DFT results

Calculations on a (001)-oriented SrVO3/P4mm-PbZr0.5Ti0.5O3/SrVO3 heterostructure with SrO-terminated electrodes under short-circuit boundary conditions (17 cation planes thick, ending in (Zr,Ti)O2, ordered alloy, cubic perovskite SrVO3 strained to fit the film, abrupt single-domain model, planes counted from the interface that the polarization points away from) with r2SCAN+rVV10 (remark: not checked against measurements) yield a mean QTAIM charge of the cations in cation plane 13 of 2.47 e, a mean QTAIM charge of the cations in cation plane 14 of 1.40 e, a mean QTAIM charge of the cations in cation plane 15 of 2.46 e, a mean QTAIM charge of the cations in cation plane 16 of 1.40 e and a mean QTAIM charge of the cations in cation plane 17 of 2.43 e.